Computed values

compound; space group; theory; remark; formation energy [eV per atom]
HfMo3N4; C2/m; MACE-MPA-0 (machine-learned potential); -; -0.6
FeCoPd; I4mm; MACE-MPA-0 (machine-learned potential); doubtful: it relaxed to a cell whose proportions differ from the given one's by over 8%; 0.0
SnCO4; C2/m; DFT (PBEsol); -; -1.1
Hg2SnS3; P-3m1; DFT (r2SCAN); -; -0.2